At the PBE+SOC level, orthorhombic CsCu<sub>2</sub>I<sub>3</sub> (Cmcm) shows a computed E<sub>gap</sub> of 2.12 eV. At the r²SCAN+SOC level, hexagonal Hf<sub>3</sub>C<sub>2</sub> (P6<sub>3</sub>/mmc) shows a computed E<sub>gap</sub> of 0.00 eV.